Calculated properties

formula & space group & case & theory & remark & result \\
\hline
CuAu-type InGaAs2 & - & H_i migration, an ordered alloy, path: the lowest for long-range travel along one line, charge +1 & r2SCAN & a rival form or path lies close; not checked against measurements & migration energy Em at ΔV/V0 = -1.5% (hydrostatic) 0.602 eV; migration energy Em at ΔV/V0 = +1.5% (hydrostatic) 0.705 eV; migration energy at -2% biaxial strain in the (001) plane 0.493 eV; migration energy at +2% biaxial strain in the (001) plane 0.823 eV; migration energy at -1% strain under uniaxial stress along [100] of the tetragonal cell, most favorable orientation 0.598 eV; migration energy at +1% strain under uniaxial stress along [100] of the tetragonal cell, most favorable orientation 0.682 eV \\
gaseous RhI(CO)3⁺ & - & doublet, cation of: tricarbonyliodorhodium & ωB97X-D3(BJ) & - & lowest net spin Nα − Nβ on one CO ligand (Hirshfeld partitioning) 0.00; highest Hirshfeld spin population on one carbonyl ligand 0.03 \\
Al2Y & Fd-3m & aluminum self-interstitial & RPBE & not checked against measurements & effective energy of formation of the defect at 300 °C, stoichiometric crystal 3.58 eV \\
InGaZnO4 (amorphous, quench rate = 3 K/ps) & - & O atom (bonded to 1 In, 1 Ga and 1 Zn at 1.81 to 2.16 Å), undefected host, quenched structure no. 3 & r²SCAN with semicore states & such values missed their lab check; a learned potential made the glass & nuclear quadrupole coupling constant C_Q of ¹⁷O 5.44 MHz \\
diamond cubic Si & Fd-3m & As on Si's site next to interstitial Si, in its lowest form at each charge & DD-r²SCAN & the pair may not be bound & lowest principal elastic dipole moment at charge +3 and EF = Ev (positive sign: defect expands the lattice) 8.7 eV; intermediate principal component of the defect elastic dipole in charge state +3, Fermi energy at the valence-band maximum, positive for a defect that expands the host 9.7 eV; P1 in the +3 charge state for EF = Ev (elastic dipole principal values ordered P1 ≥ P2 ≥ P3, positive for dilatation of the crystal) 10.4 eV \\
Y5Ge3C & P63/mcm & r2SCAN structure & LAK & - & average Fermi velocity 2.38 ×10⁵ m/s \\
HfCuSiAs & P4/nmm & r2SCAN-optimized geometry & PBEsol & - & average Fermi velocity 7.01 ×10⁵ m/s \\
amorphous Ga2O3 & - & O atom (bonded to 3 Ga; 2.55 Å from the defect) (the lower in coupling of 2 such) at an O vacancy holding one H (charge -1; as H on metal; the missing O was bonded to 3 Ga; nearest metals Ga at 1.6 Å, Ga at 1.9 Å, Ga at 2.4 Å, Ga at 3.2 Å and Ga at 3.5 Å) & r2SCAN & such values missed their lab check; a learned potential made the glass; metals trap two of the electrons, and in HSE06 such forms are almost never as stable as charge +1 & nuclear quadrupole coupling constant C_Q of ¹⁷O 5.91 MHz; η (EFG) 0.42 \\
the gas-phase dissociative ionization e⁻ + Ta(GeH3)Cl4 → TaCl4 + GeH3⁺ + 2 e⁻ & - & - & PBE0-D3(BJ)//ωB97X-D3(BJ) & not checked against measurements & 0 K thermochemical limit for the reaction 9.82 eV \\
single gas-phase pair of neutral Al and S atoms & - & lowest electronic state found, unrestricted calculation & scalar-relativistic r²SCAN & - & twice the total spin projection (2S_z) at 0.45 Å 1; twice the total spin projection (2S_z) at 0.5 Å 1; twice the total spin projection (2S_z) at 0.6 Å 1; twice the total spin projection (2S_z) at 0.7 Å 1; twice the total spin projection (2S_z) at 0.8 Å 1; twice the total spin projection (2S_z) at 0.9 Å 1 \\
bare molybdenum(110) & - & tricarbonyl(cycloheptatriene)molybdenum adsorbed on a full inhibitor layer of butylphosphonic acid (bound by BuPO3H2 → PC4H10O3* + ½ H2; 5.9 per nm²), supercell area of 1.54 nm² & r²SCAN+rVV10 & not checked against measurements & non-dissociative adsorption energy (negative if bound) -0.49 eV \\
NH2/NH-terminated amorphous Si3N4 (4.3 NH2/nm², 4.3 NH/nm²) & - & reaction N-[C4H8O]* + HfI4 → N-HfI3* + [C4H8O]I* at a full inhibitor layer of butanal (bound by butanal → C4H8O*; 0.9 per nm²), 1.16 nm² surface unit cell, gas-phase pressure of 10 Pa & transition-state theory on rev-vdW-DF2//r²SCAN+rVV10 & not checked against measurements; an unconfirmed saddle; its edge-sharing tetrahedra may be unusually reactive; one patch of a glass that a learned potential made; the product can fall back, so it assumes a further step that takes 1 s; the slab has a lower form; with estimated vibrations & log₁₀ of the net reaction rate per surface site (s⁻¹) at 150 °C, side reactions ignored -1.1; log₁₀ of the net reaction rate per surface site (s⁻¹) at 250 °C, side reactions ignored -1.9; log₁₀ of the net reaction rate per surface site (s⁻¹) at 350 °C, side reactions ignored -4.0 \\
Na_Ti substitutional defect in amorphous TiSi & - & averaged over sites & r2SCAN & not checked against measurements; a learned potential made the glass; sites were chosen for an easy hop of the host's atom & impurity–vacancy binding energy with a neighboring V_Ti (positive values mean attraction) 0.30 eV \\
monoclinic HfO2 & - & arsenic at the oxygen position, O site with Hf coordination number 3 and average bond distance 2.08 Å, supercell moment 0 μB for charge +3, 1 μB for charge +2, metastable atomic arrangement for charge +3 & HISS & it has rearranged away from the named sites; one charge is never the lowest (negative U); such values missed their lab check & FWHM at 0 K of the luminescence from electron capture by a centre of charge +3 0.45 eV \\
single Mg atom on suspended single-layer 1T-SnS2 with one V_S in the top face & - & - & RPBE on r²SCAN+rVV10 geometries & not checked against measurements; a trap on the path costs more to leave; from below, a trap on the path costs more to leave & energy barrier for penetration through the sheet from above, measured from the landing site 0.54 eV; through-layer migration barrier for an atom landing on the lower face, relative to its landing site 1.17 eV \\
amorphous SiO2 with 4.1 F per nm² & - & ligand transfer F* + Si(CH3)4 → CH3* + SiF(CH3)3, which hands CH3 to a top Si atom (originally bonded to 3 O and 1 F), 1.45 nm² cell & rev-vdW-DF2//r²SCAN+rVV10 & r2SCAN+rVV10 missed its lab check on barriers; one patch of a glass that a learned potential made & Ea from the adsorbed state 2.53 eV; transition state energy with respect to the separated reactants 2.12 eV; reverse barrier from the adsorbed products 2.46 eV; highest overall barrier between any state and a later state, with the desorption step counted 2.53 eV \\
adsorbate-free Si0.5Ge0.5(100) with p(2×2) dimer buckling & - & SiCl4 adsorbed, supercell area of 1.22 nm² & transition-state theory on HSE06-D3(BJ)//r²SCAN+rVV10 & not checked against measurements; one random arrangement of the alloy & Arrhenius activation energy for molecular desorption (250 °C) 0.54 eV; base-10 logarithm of the rate constant for desorption of the intact molecule in s⁻¹ at 150 °C 9.1; base-10 logarithm of the rate constant for desorption of the intact molecule in s⁻¹ at 250 °C 10.3; base-10 logarithm of the rate constant for desorption of the intact molecule in s⁻¹ at 350 °C 11.2; base-10 logarithm of the rate constant for desorption of the intact molecule in s⁻¹ at 450 °C 11.7 \\
single gas-phase pair of neutral Ge and Sr atoms & - & lowest potential curve found, separated-atom asymptote set to zero & scalar-relativistic Hartree-Fock & not checked against measurements & interaction energy at a separation of 0.3 Å 7851.0 eV; interaction energy at a separation of 0.35 Å 5287.3 eV; interaction energy at a separation of 0.4 Å 3693.5 eV; interaction energy at a separation of 0.45 Å 2630.0 eV; interaction energy at a separation of 0.5 Å 1935.4 eV; interaction energy at a separation of 0.6 Å 1086.2 eV \\
RhSi & Pnma & vacancy on the silicon sublattice & RPBE + transition-state theory with r²SCAN vibrations & the same calculation in r2SCAN missed its lab check on diffusion in compounds & log₁₀ of the defect's own diffusivity parallel to c (cm²/s, not multiplied by defect concentration) at 300 °C -15.1 \\
F-covered Cu(111) at a coverage of 13.7 F atoms/nm², starting from the clean surface & - & removal of one surface atom as CuF2(g), cell area 0.66 nm² & r²SCAN+rVV10 & not checked against measurements; a rebuilt layer, which a real surface needn't reach; an upper bound & ΔE_removal at the most favorable site found, with any ligands drawn from the surface 3.66 eV \\
amorphous In-Ga oxide (In:Ga = 3:1) & - & O atom (bonded to 1 In and 2 Ga at 1.93 to 2.13 Å), defect-free, quenched sample 1 & r²SCAN with semicore states & such values missed their lab check; a learned potential made the glass & nuclear quadrupole coupling constant C_Q of ¹⁷O 5.32 MHz \\
monoclinic (P21/c) Hf0.5Zr0.5O2 with Sc on 6.25% of the cation sites and compensating vacancies on 1.56% of the O sites & - & clamped to the polar phase's (001) plane at 0% biaxial strain, in its own lowest orientation, one quasi-random Hf15Zr15Sc2O63 cell & r²SCAN+rVV10 & not checked against measurements & film energy relative to the polar orthorhombic phase (Pca2_1) film -32.9 meV per formula unit \\
wurtzite GaN & P63mc & B on Ga's site next to interstitial H, charge +1 & r2SCAN & such values missed their lab check, which had only other elements & initial-state Ga 2p core-level binding energy shift relative to the pristine crystal, averaged over 3 atoms at 3.0 Å from the defect center (lower value of 2 inequivalent site types at that distance) 0.35 eV; Ga 2p BE(defective) − BE(pristine), initial state only, single atom, higher-valued of 2 kinds of site at 3.0 Å from the defect centre 0.75 eV; Ga 2p core-electron binding energy shift ΔCEBE referenced to defect-free bulk (initial-state model, mean of 3 atoms at a distance of 3.1 Å from the defect centre) 0.59 eV; Ga 2p core-electron binding energy shift ΔCEBE referenced to defect-free bulk (initial-state model, mean of 2 atoms at a distance of 3.4 Å from the defect centre) 0.49 eV; Ga 2p core-electron binding energy shift ΔCEBE referenced to defect-free bulk (initial-state model, mean of 2 atoms at a distance of 3.5 Å from the defect centre) 0.58 eV \\
Co(C2H5)Cl* → CoCl* + C2H5* on Co(0001) & - & - & harmonic transition-state theory on r²SCAN+rVV10//rev-vdW-DF2 & the same calculation in rev-vdW-DF2 missed its lab check on barriers & log₁₀ of the forward rate constant kf (s⁻¹) at 200 °C 8.0; log₁₀ of the forward rate constant kf (s⁻¹) at 300 °C 8.9; log₁₀ of the forward rate constant kf (s⁻¹) at 400 °C 9.5; log10 of the site-normalized backward rate constant in s⁻¹ at unit coverages, 300 °C 8.5 \\
otherwise pristine InP(001)-2×4 in the mixed-dimer model & - & reaction C2H5* + H* → C2H6(g) (recombinative desorption) at the two atoms of one dimer (In-C2H5 and P-H), surface supercell of 2.77 nm² & r²SCAN+rVV10 & the surface rearranged as it relaxed & Bader charge of reacting In (TS) 0.56 e; Bader charge of reacting P (TS) -0.79 e; Bader charge of reacting H (TS) 0.08 e; Bader charge of reacting C (TS) -0.32 e \\
third transition state in the aqueous cleavage of the Y-O bond of Y(OH)2(H2O)-OSi(OH)3 (a cluster model of a silicate of Y) by H2O2 (keeping its O-O bond) & - & 3 further explicit waters, etchant at 1 mol/L, a path on which the metal first binds the new group; at this point: 2 H transfers & ωB97M-V/SMD//B3LYP-D4 & - & bond order (Wiberg) of the Y–O linkage to the departing fragment 0.33; intrinsic atomic orbital (IAO) charge on the Y center 1.44 e; intrinsic atomic orbital (IAO) charge of the departing oxygen -0.92 e \\
Ru & P63/mmc & cleavage through a sheet of Mg on Ru sites in the (0001) plane, 3.95 Mg per nm² or 1 per 4 primitive cells of the plane, neutral cell, cut between atomic planes 2.13 Å apart & PBEsol on rescaled r²SCAN geometries & not checked against measurements & W_sep(with Mg) − W_sep(pure) per Mg atom for rigid cleavage -1.27 eV; ideal cleavage strength (rigid separation, estimated at the opening where the r2SCAN stress peaks) 36.4 GPa; relative change in peak traction compared with the pure crystal, estimated at the r2SCAN peak opening -13.6 % \\
HCl adsorbed on the O-precovered Al-terminated θ-CuAl2(001) surface (13.7 O atoms/nm²) & - & A = 1.46 nm² & optB88-vdW//rev-vdW-DF2 & the same calculation in rev-vdW-DF2 missed its lab check on clean surfaces; the surface itself rearranges; the layer rearranges into a lower form than its reference; an adsorbed state may be short-lived; the layer has a lower arrangement that the search missed; may include a further rebuilding of the surface & E_ads (negative if bound) 0.17 eV \\
gas-phase dissociative ionization e⁻ + TMDSO → (CH3)2SiHOSi(CH3)2⁺ + H + 2 e⁻ & - & parent molecule: 1,1,3,3-tetramethyldisiloxane & B2GP-PLYP-D3(BJ)//ωB97X-D3(BJ) & not checked against measurements & 0 K thermochemical limit for the reaction 9.72 eV \\
clean (100) surface of TiN & - & reaction Ru(dmbd)(CO)3 → Ru(dmbd)(CO)2* + CO* (dissociative adsorption; dmbd = 2,3-dimethylbutadiene), surface supercell of 1.16 nm² & r²SCAN+rVV10 & this method missed its lab check on barriers; a further reaction gives a lower product & reverse barrier 0.28 eV \\
an isolated pair of neutral Fe and Sn atoms & - & lowest electronic state found, relative to the separate atoms & scalar-relativistic PBE0 & not checked against measurements & interaction energy at a separation of 1.3 Å 42.82 eV; interaction energy at a separation of 1.4 Å 27.70 eV; interaction energy at a separation of 1.5 Å 17.71 eV; interaction energy at a separation of 1.6 Å 11.20 eV; interaction energy at a separation of 1.8 Å 3.514 eV; interaction energy at a separation of 2 Å 0.142 eV \\
4H-SiC & P63mc & boron interstitial, 4H polytype, charge 0, spin 1/2, about Cs symmetry, nucleus: Si with 4 C at 1.86 to 1.90 Å, 4.38 Å from the atom with the most spin, mean of 2 alike & HSE06 & this charge is never the stable one; rough, as it's sensitive to the k-mesh; the isotropic part lacks core polarization & ²⁹Si principal hyperfine coupling constant (smallest in magnitude) -11.5 MHz; intermediate-magnitude principal value of the ²⁹Si hyperfine tensor -11.7 MHz; ²⁹Si A-tensor eigenvalue of greatest magnitude -14.6 MHz \\